* lanthanum copper technetium oxide (La2CuTcO6) (space group P2_1/c): r²SCAN+U energy lowering from the trial's own spin structure to the most stable one found, whether collinear or non-collinear 0.0 meV per magnetic atom, noncollinear stabilization energy with the crystal structure held fixed 0.0 meV per magnetic atom, E(lowest collinear) − E(noncollinear) 0.0 meV per magnetic atom, stabilisation energy of non-coplanar magnetic order with respect to the lowest-energy planar or collinear order 0.0 meV per magnetic atom, net magnetization after relaxing the spin orientations 0.18 T, net magnetisation per magnetic atom with non-collinear spins allowed 1.00 μB
* HfMoSb (space group I4/mmm): r2SCAN meta-GGA net spin moment 0.00 μ_B/atom
* zirconium silicide (Zr2Si7) (space group C2/m): r2SCAN meta-GGA density 3.67 g/cm³, cohesive energy of the solid 5.16 eV/atom, DOS(E_F) 0.331 per eV per atom
* Fe2Sr2AsO3 (space group P4/nmm): r2SCAN meta-GGA density 5.49 g/cm³, cohesive energy of the solid 5.01 eV/atom
* iron nickel arsenide (FeNiAs2) (space group P2_1/m), (001) surface plane: r2SCAN meta-GGA surface formation energy 0.98 J/m2
* FeRuIr (space group P3m1): r2SCAN meta-GGA heat of formation 0.04 eV/atom
* lead copper oxide (PbCu2O3) (space group C2/c): r²SCAN+U G 30 GPa, Young's modulus of elasticity 80 GPa
* lanthanum gallium oxide (LaGa3O6) (space group P2_1/c), spin polarisation off: r²SCAN+U density 6.51 g/cm³